First-principles data

Within DD-PBE0 on r2SCAN geometries, an interstitial Ir atom in borosilicate glass with a B:Si ratio of 4:15 (Fermi level at mid-gap) (remark: not checked against measurements; the glass is a bond-switching model) is found to have a ground-state charge state of 0.00 e. a single interstitial Ir atom in a-InGaZnO4 (Fermi level at mid-gap) was studied in HSE06 on r2SCAN geometries (remark: not checked against measurements; a learned potential made the glass; charge or spin leaves the guest in some cells; an electronic state is unsure), where its ground-state charge state equals 3 e. Within HSE06 on r2SCAN geometries, a single interstitial Rh atom in a-Ge2As3Se5 (Fermi level at mid-gap) (remark: not checked against measurements; a learned potential made the glass; no lower charge was tried; the guest binds to a flaw of the glass in some cells) is found to have a ground-state charge state of 1 e. Within HSE06 on r2SCAN geometries, Nb on Si's site at the 90° Shockley partial in Si (space group Fd-3m) (Burgers vector 1/6⟨112⟩, line along ⟨110⟩, glide plane (111), core structure: glide set, with the single-period reconstruction, one defect per 15.4 Å of line) (remark: not checked against measurements) is found to have a stable q (core site, E_F − E_V = E_g/2) of 0.00 e, a lowest-formation-energy charge state in the bulk crystal, E_F at midgap of 0.00 e, a core-site defect level (+1/0) above bulk E_v of 0.23 eV, a core-site defect level (0/-1) above bulk E_v of 0.71 eV, a Fermi level above the bulk VBM at which the defect in the bulk changes between charge states +1 and 0 of 0.40 eV and a Fermi level above the bulk VBM at which the defect in the bulk changes between charge states 0 and -1 of 0.66 eV. Undissociated screw dislocation with interstitial F at its core, in cubic Ge (space group Fd-3m, no. 227) (Burgers vector 1/2⟨110⟩, line along ⟨110⟩, core structure: glide set, reconstructed with a double period, one defect per 16.1 Å of line) was studied in HSE06 on r2SCAN geometries (remark: not checked against measurements; an electronic state is unsure), where its lowest-formation-energy charge state in the dislocation core, E_F − E_V = 48% of E_g equals 1 e, its most stable charge state in the bulk with the Fermi level 48% of the way up the gap equals -1 e and its Fermi level above the bulk VBM at which the defect in the bulk changes between charge states +1 and -1 equals 0.14 eV. Within r2SCAN+rVV10 on r2SCAN geometries, an extra La atom in amorphous MgAl2O4 (Fermi level at mid-gap) (remark: not checked against measurements; a learned potential made the glass) is found to have a ground-state charge state of 3 e. Substitutional Ni on the In site at the P core of the Lomer edge dislocation in cubic InP (space group F-43m, no. 216) (Burgers vector 1/2⟨110⟩, line along ⟨110⟩, glide plane (001), core structure: 5/7 ring, one defect per 16.7 Å of line) was studied in HSE06 on r2SCAN geometries (remark: not checked against measurements; the crystal between the cell's cores is strongly sheared), where its stable q (core site, E_F − E_V = E_g/2) equals -1 e, its lowest-formation-energy charge state in the bulk crystal, E_F at midgap equals -1 e and its Fermi level above the bulk VBM at which the defect in the bulk changes between charge states 0 and -1 equals 0.23 eV. Within PBEsol on r2SCAN geometries, an extra Ir atom in organosilicate glass (SiCOH) with one methyl group to each Si (Fermi level at mid-gap) (remark: not checked against measurements; the glass is a bond-switching model) is found to have a ground-state charge state of 0.00 e.